| Formula | Symmetry | Case | Method | Remark | Result |
|---|---|---|---|---|---|
| InAuPdNi | Pmmm, orthorhombic | 197Au Mössbauer spectroscopy | r²SCAN | - | electric quadrupole splitting at the gold nucleus -1.45 mm/s; electric field gradient (EFG) V$_{zz}$ at gold nuclei -13.5 ×10²¹ V/m²; electric field gradient asymmetry η at the gold nucleus 0.32 |
| BiPd$_6$Fe | P4/mmm, tetragonal | - | r2SCAN + SOC | - | magnetocrystalline anisotropy constant -0.37 MJ/m³; E$_{MAE}$ -0.29 meV per magnetic atom |
| IrNbB$_3$ | Cmcm, orthorhombic | 193Ir Mössbauer spectroscopy | r²SCAN | - | electric quadrupole splitting at the iridium nucleus -1.79 mm/s; electric field gradient (EFG) V$_{zz}$ at iridium nuclei -11.1 ×10²¹ V/m²; electric field gradient asymmetry η at the iridium nucleus 0.51 |
| PtCoSc$_2$ | P4/mmm, tetragonal | - | r²SCAN | - | electric field gradient (EFG) V$_{zz}$ at platinum nuclei 16.1 ×10²¹ V/m²; electric field gradient asymmetry η at the platinum nucleus 0.00 |
| IrMnLaGe$_2$ | I$\bar{4}$m2, tetragonal | 193Ir Mössbauer spectroscopy | r²SCAN | - | electric quadrupole splitting at the iridium nucleus 0.11 mm/s; electric field gradient (EFG) V$_{zz}$ at iridium nuclei 0.69 ×10²¹ V/m²; electric field gradient asymmetry η at the iridium nucleus 0.12 |
| amorphous AlN | - | Ir on Al's site, mean over sites | HSE | this method failed its lab check in oxides; a learned potential made the glass | transition level ε(+2/+1) measured from the VBM 0.51 eV; transition level ε(+2/+1) measured down from the CBM 3.01 eV; transition level ε(+1/0) measured from the VBM 1.13 eV; transition level ε(+1/0) measured down from the CBM 2.39 eV; transition level ε(0/-1) measured from the VBM 2.10 eV; transition level ε(0/-1) measured down from the CBM 1.42 eV |
| Ba3La2(CO3)5F2 | C2/m | at 300 K | r²SCAN | - | mode-heat-capacity-weighted average anharmonic linewidth as a percentage of frequency 4.4 |
| Sn$_4$In$_{15}$Mg | P4/mmm, tetragonal | - | r²SCAN | - | E above hull 69 meV per atom |
| Th$_2$O$_9$P$_2$ | Cmce, orthorhombic | at T = 300 K | r²SCAN | - | phonon thermal conductivity 3.0 W m-1 K-1; κ$_{lat}$ without phonon-isotope scattering 3.0 W m-1 K-1; lattice thermal conductivity κ$_L$ for 100 nm grains 2.2 W m-1 K-1; lattice contribution to the thermal diffusivity 1.7 mm²/s; mode-heat-capacity-weighted average anharmonic linewidth as a percentage of frequency 2.5 |
| Ga$_4$Au$_3$IrLa$_2$ | P$\bar{4}$m2, tetragonal | - | r²SCAN | - | electric field gradient (EFG) V$_{zz}$ at iridium nuclei -8.73 ×10²¹ V/m²; electric field gradient asymmetry η at the iridium nucleus 0.00 |
| AuPtSr$_3$ | Cmmm, orthorhombic | - | r²SCAN | - | electric field gradient (EFG) V$_{zz}$ at platinum nuclei 8.14 ×10²¹ V/m²; electric field gradient asymmetry η at the platinum nucleus 0.79 |
| TiRhBi | F-43m | electrons | HSE06 + SOC | - | Seebeck coefficient S at T = 600 K and doping concentration 1e+18 cm⁻³ -797 μV/K; Seebeck coefficient S at T = 600 K and doping concentration 1e+19 cm⁻³ -599 μV/K; Seebeck coefficient S at T = 600 K and doping concentration 1e+20 cm⁻³ -401 μV/K; Seebeck coefficient S at T = 600 K and doping concentration 1e+21 cm⁻³ -209 μV/K |